With DFT (r2SCAN), we obtain for Mg2Ir3Zn3 in Amm2, orthorhombic a unscreened plasma energy of free electrons of 3.84 eV, a least unscreened plasma energy over polarisations of 3.17 eV, a lowest plasmon of 15.27 eV, a plasmonic quality −ε1/ε2 at 633 nm of 0.36, a sunlight absorbed by an opaque piece of 41 % and a daylight through a 10 nm film of 33 %. Calculations on Sr2NiRuO6 in I4/m, tetragonal with r2SCAN+U yield a unscreened plasma energy of free electrons of 1.63 eV, a lowest plasmon of 11.03 eV, a sunlight absorbed by an opaque piece of 74 %, a daylight through a 10 nm film of 43 %, a width of hyperbolic range of 0.00 eV and a mean interband ε2 from 800 to 2500 nm of 1.3. Calculations on AuIr5S8 in F-43m with DFT (r2SCAN) yield a unscreened plasma energy of free electrons of 1.34 eV, a lowest plasmon of 22.95 eV, a sunlight absorbed by an opaque piece of 59 %, a daylight through a 10 nm film of 37 % and a mean interband ε2 from 800 to 2500 nm of 21. With DFT (r2SCAN), we obtain for Ba5InGa5 in P-6m2 a unscreened plasma energy of free electrons of 2.02 eV, a lowest plasmon of 9.93 eV, a sunlight absorbed by an opaque piece of 49 %, a daylight through a 10 nm film of 28 %, a width of hyperbolic range of 0.00 eV and a mean interband ε2 from 800 to 2500 nm of 25. Calculations on La2YO3 in P-3m1 with DFT (r2SCAN) yield a unscreened plasma energy of free electrons of 4.68 eV, a least unscreened plasma energy over polarisations of 4.57 eV, a lowest plasmon of 13.64 eV, a plasmonic quality −ε1/ε2 at 633 nm of 1.8, a sunlight absorbed by an opaque piece of 28 % and a daylight through a 10 nm film of 64 %. With DFT (r2SCAN), we obtain for V2Ir5Pd in Amm2, orthorhombic a unscreened plasma energy of free electrons of 3.91 eV, a least unscreened plasma energy over polarisations of 3.76 eV, a sunlight absorbed by an opaque piece of 34 %, a daylight through a 10 nm film of 7 %, a width of hyperbolic range of 0.00 eV and a mean interband ε2 from 800 to 2500 nm of 55. Calculations on MgPtAu2 in I-4m2, tetragonal with DFT (r2SCAN) yield a unscreened plasma energy of free electrons of 6.50 eV, a least unscreened plasma energy over polarisations of 5.75 eV, a plasmonic quality −ε1/ε2 at 633 nm of 0.41, a sunlight absorbed by an opaque piece of 36 %, a daylight through a 10 nm film of 28 % and a width of hyperbolic range of 0.00 eV. With DFT (r2SCAN), we obtain for Ba3SrMg8 in R3m, rhombohedral a unscreened plasma energy of free electrons of 3.01 eV, a least unscreened plasma energy over polarisations of 2.82 eV, a lowest plasmon of 8.97 eV, a plasmonic quality −ε1/ε2 at 633 nm of 1.4, a sunlight absorbed by an opaque piece of 30 % and a daylight through a 10 nm film of 48 %. With DFT (r2SCAN), we obtain for TbZn3 in Pnma, orthorhombic a unscreened plasma energy of free electrons of 3.65 eV, a least unscreened plasma energy over polarisations of 3.25 eV, a lowest plasmon of 13.50 eV, a plasmonic quality −ε1/ε2 at 633 nm of 0.05, a sunlight absorbed by an opaque piece of 40 % and a daylight through a 10 nm film of 22 %. With r2SCAN+rVV10, we obtain for Ca4InSnP2 in Amm2 a unscreened plasma energy of free electrons of 2.41 eV, a least unscreened plasma energy over polarisations of 0.59 eV, a lowest plasmon of 12.97 eV, a sunlight absorbed by an opaque piece of 51 %, a daylight through a 10 nm film of 33 % and a width of hyperbolic range of 0.98 eV. With DFT (r2SCAN), we obtain for Sr2Cu5Si3 in Ibam a unscreened plasma energy of free electrons of 3.44 eV, a least unscreened plasma energy over polarisations of 3.21 eV, a lowest plasmon of 13.68 eV, a plasmonic quality −ε1/ε2 at 633 nm of 0.63, a sunlight absorbed by an opaque piece of 36 % and a daylight through a 10 nm film of 39 %. With DFT (r2SCAN), we obtain for Ba2Zn3Al4Ge in P-4m2 a unscreened plasma energy of free electrons of 3.76 eV, a least unscreened plasma energy over polarisations of 2.51 eV, a lowest plasmon of 11.58 eV, a plasmonic quality −ε1/ε2 at 633 nm of 0.10, a sunlight absorbed by an opaque piece of 40 % and a daylight through a 10 nm film of 22 %. Calculations on SrCaTiNbO6 in F-43m, cubic with r2SCAN+U yield a unscreened plasma energy of free electrons of 3.56 eV, a lowest plasmon of 1.66 eV, a width of clear window above plasmon of 2.81 eV, a sunlight absorbed by an opaque piece of 58 %, a daylight through a 10 nm film of 96 % and a mean interband ε2 from 800 to 2500 nm of 0.16. With r2SCAN+rVV10, we obtain for Bi2SbAs in R3m, rhombohedral a unscreened plasma energy of free electrons of 2.16 eV, a least unscreened plasma energy over polarisations of 2.00 eV, a lowest plasmon of 15.11 eV, an interband onset of 0.46 eV, a sunlight absorbed by an opaque piece of 46 % and a daylight through a 10 nm film of 11 %. With DFT (r2SCAN), we obtain for V6IrAl in Amm2, orthorhombic a unscreened plasma energy of free electrons of 2.62 eV, a least unscreened plasma energy over polarisations of 2.13 eV, a lowest plasmon of 20.61 eV, a plasmonic quality −ε1/ε2 at 633 nm of 0.14, a sunlight absorbed by an opaque piece of 36 % and a daylight through a 10 nm film of 17 %. Calculations on Ca2Pt3Ga5 in Ibam, orthorhombic with DFT (r2SCAN) yield a unscreened plasma energy of free electrons of 3.10 eV, a least unscreened plasma energy over polarisations of 2.54 eV, a lowest plasmon of 13.62 eV, a plasmonic quality −ε1/ε2 at 633 nm of 0.30, a sunlight absorbed by an opaque piece of 42 % and a daylight through a 10 nm film of 33 %.